Simulation summary

## CrTiWN₃ [#156], neutral O interstitial defect, 24-atom cell
r²SCAN results
remark: doubtful: the cells may be in different spin or electronic states, so their differences needn't come from the stated change
density of states within about 0.4 eV of the Fermi level: 0.281 states/eV per atom
net spin moment of the cell: 3.898 μB

## AgSb₃ [#166]
PBEsol results
density of states within about 0.4 eV of the Fermi level: 0.454 states/eV per atom

## Ta3WC2N2 [Pmm2]
HSE06 results
density of states within about 0.4 eV of the Fermi level: 0.301 states/eV per atom

## Ti₃Ni₄ [#148], Be dopant on a Ni site (14-fold site), 1 in 16
HSE06 results
density of states within about 0.4 eV of the Fermi level: 0.484 states/eV per atom

## B2 VRu, Fe dopant on a vanadium site, 25% Fe
r²SCAN results
density of states within about 0.4 eV of the Fermi level: 0.936 states/eV per atom
spin polarisation near the Fermi level: 20.82 %
net spin moment of the cell: 5.75 μB
largest spin moment on one atom: 3.395 μB

## Y3IrPdAgIn3 [P3], neutral Ir interstitial, 27-atom cell
r²SCAN results
density of states within about 0.4 eV of the Fermi level: 0.498 states/eV per atom

## La₂Au₃AgAl₄ [#115]
MS-PBEl results
density of states within about 0.4 eV of the Fermi level: 0.526 states/eV per atom

## L12 TiAl₃, Pt dopant on an Al site, 1 in 24
HSE06 results
density of states within about 0.4 eV of the Fermi level: 0.369 states/eV per atom

## Mg₄YAu₅ [#123]
SOGGA results
density of states within about 0.4 eV of the Fermi level: 0.386 states/eV per atom

## TaW₃SSe₇ [#156], neutral Ta on the W site (site 1 of 3), 36-atom cell
r2SCAN+rVV10 results
density of states within about 0.4 eV of the Fermi level: 0.280 states/eV per atom

## Ni₃CuAl₄ [#229], neutral Ni vacancy, 32-atom cell
PBEsol results
density of states within about 0.4 eV of the Fermi level: 0.351 states/eV per atom

## Ta4IrC2 [Cmcm], neutral Ta vacancy (4-fold site), 42-atom cell
rev-vdW-DF2 results
density of states within about 0.4 eV of the Fermi level: 0.492 states/eV per atom

## Pd₁₅WAl₃₂ [#229]
HSE06 results
remark: doubtful
density of states within about 0.4 eV of the Fermi level: 0.311 states/eV per atom

## ScPd₁₄Zn [#123], neutral Pd vacancy (site 3 of 5), 32-atom cell
r²SCAN results
density of states within about 0.4 eV of the Fermi level: 1.052 states/eV per atom

## Mg₄YCu₂ [#166], neutral Y vacancy, 28-atom cell
PBEsol results
density of states within about 0.4 eV of the Fermi level: 0.464 states/eV per atom

## Sc₅Au₄In [#123], neutral Sc on the Au site (site 1 of 2), 40-atom cell
r2SCAN+SOC results
density of states within about 0.4 eV of the Fermi level: 0.789 states/eV per atom